## Hf4CN (I41md), (110) surface, 8.0 Å film
HSE results
DOS near E_F (about ±0.2 eV): 0.462 states/eV per atom

## Ag2Sn (I4/mmm), (100) surface, 5.5 Å film
GGA-PBEsol results
E_surf: 0.80 J m-2

## Ti2Se3 (R-3), neutral titanium monovacancy (site 2 of 3), 30-atom cell
r²SCAN results
DOS near E_F (about ±0.4 eV): 0.529 states/eV per atom

## RaBe2P2 (I4/mmm), (100) surface, 9.4 Å film
r²SCAN+D3(BJ)-ATM results
ionization potential (IP): 3.92 eV